| Crystal | System | Theory | Result |
|---|---|---|---|
| Sb in place of one Si atom 5.1 Å below the Si/Ti-terminated Ti5Si3(0001) surface | - | rev-vdW-DF2 | height h of Sb above the top atoms of the bare surface -5.09 Å; off-site relaxation distance of antimony 0.05 Å; d<sub>min</sub>(Sb–Ti) 2.65 Å; d<sub>min</sub>(Sb–Si) 3.04 Å; AIM atomic charge q_Sb -1.36 e; largest host-lattice atomic displacement u<sub>max</sub> 0.17 Å |
| Sb in place of one Ti atom 0.8 Å below the Si/Ti-terminated TiSi(210) surface | axes b < c < a, Sb relaxes off the site | rev-vdW-DF2 | height h of Sb above the top atoms of the bare surface 0.89 Å; off-site relaxation distance of antimony 1.74 Å; d<sub>min</sub>(Sb–Si) 2.73 Å; AIM atomic charge q_Sb -0.04 e; largest host-lattice atomic displacement u<sub>max</sub> 0.19 Å |